Compound  Symmetry  Case  Theory  Remark  Result
Pb3MgSe2Te2  Cmmm  -  r2SCAN meta-GGA  -  orientationally averaged effective hole mass (harmonic average) 0.126 m_0; optical transition energy (median) 2.966 eV
Ca3Sc3Ge2TaO14  P321  -  TM  -  orientationally averaged effective hole mass (harmonic average) 1.939 m_0
Al2Ga5InAs8  C2  under 3 GPa  GLLB-SC  -  orientationally averaged effective hole mass (harmonic average) 0.173 m_0
Ca3GeO5  P-43m  ε_biax = -0.5% in the (001) plane  DFT (PBEsol)  doubtful  orientationally averaged effective hole mass (harmonic average) 1.970 m_0
rhombohedral BN  -  under 4.5 GPa  rVV10  doubtful  orientationally averaged effective hole mass (harmonic average) 0.911 m_0
Ta2NiCl12  P-1  -1.2% [100] uniaxial strain  HSE06 hybrid DFT  doubtful  orientationally averaged effective hole mass (harmonic average) 1.285 m_0
Cd5Hg2Te7  R3m  -  r2SCAN meta-GGA  -  orientationally averaged effective hole mass (harmonic average) 0.120 m_0
C14H8Se2  P21/c  on the lattice of C14H8S2  DFT-LDA  doubtful  orientationally averaged effective hole mass (harmonic average) 2.032 m_0
YSc2GaN4  Cm  -  optB88-vdW  -  orientationally averaged effective hole mass (harmonic average) 0.517 m_0
Mg3STe2  Imm2  -  EV93  -  orientationally averaged effective hole mass (harmonic average) 0.745 m_0
ZnCdPb2Se4  Pm  -  r2SCAN meta-GGA  -  orientationally averaged effective hole mass (harmonic average) 0.627 m_0
C17H10N5O8Te4  P-1  -  r2SCAN+D3(BJ)  doubtful  orientationally averaged effective hole mass (harmonic average) 1.228 m_0